Calculated properties

Crystal	System	Functional	Remark	Oxygen-17 quadrupolar coupling C_Q [MHz]	Quadrupolar asymmetry
amorphous InGaZnO4 of low density (4.75 g/cm³)	O atom (neighbours Ga at 1.88 Å (which has 3 O), Zn at 2.08 Å (4 O), In at 2.18 Å (5 O), In at 2.48 Å (6 O); 2.57 Å from the defect) at an O vacancy holding one H (charge +1; as H on metal; the missing O was bonded to 2 Ga and 1 Zn; nearest metals Ga at 1.7 Å, Ga at 1.9 Å, Zn at 2.3 Å, Ga at 3.6 Å and In at 3.8 Å)	r2SCAN	such values missed their lab check; a learned potential made the glass	3.41	0.79